Computed values

[r2SCAN meta-GGA] Ti₆Tl₂O [Fm3̄m]: vL (polycrystal) = 5.098 km s⁻¹, polycrystalline transverse sound velocity = 2.614 km s⁻¹, Debye temperature from elastic wave velocities = 344.1 K
[EAM (force field)] Pd₇Pb [Fm3̄m]: vL (polycrystal) = 3.748 km s⁻¹, polycrystalline transverse sound velocity = 1.351 km s⁻¹, Debye temperature from elastic wave velocities = 179.9 K
[HSE06 hybrid DFT] Ir₇Cd [Fm3̄m]: vL (polycrystal) = 5.321 km s⁻¹, polycrystalline transverse sound velocity = 3.021 km s⁻¹, Debye temperature from elastic wave velocities = 410.3 K
[r2SCAN meta-GGA] MnReB₈ [P2/m]: vL (polycrystal) = 9.262 km s⁻¹, polycrystalline transverse sound velocity = 5.790 km s⁻¹, Debye temperature from elastic wave velocities = 959.0 K
[DFT (PBEsol)] Sc2FeIr [P4/mmm]: vL (polycrystal) = 5.160 km s⁻¹, polycrystalline transverse sound velocity = 2.785 km s⁻¹, Debye temperature from elastic wave velocities = 370.9 K
[r2SCAN meta-GGA] Zr₈Co₆PdPt [P2/m]: vL (polycrystal) = 4.996 km s⁻¹, polycrystalline transverse sound velocity = 2.491 km s⁻¹, Debye temperature from elastic wave velocities = 322.7 K
[HISS] SrAg₂Te₂ [I4/mmm]: vL (polycrystal) = 3.001 km s⁻¹, polycrystalline transverse sound velocity = 1.339 km s⁻¹, Debye temperature from elastic wave velocities = 148.1 K
[vdW-DF2] antiperovskite Sr₃SnO: vL (polycrystal) = 4.361 km s⁻¹, polycrystalline transverse sound velocity = 2.691 km s⁻¹, Debye temperature from elastic wave velocities = 287.8 K